Zn5S3SeTe (R3m), -2.4% biaxial strain in the (0001) plane by LDA → strain-induced change in total energy 11.61 meV/atom, direction-averaged in-plane stress σ_ip (positive for tension) -3.809 GPa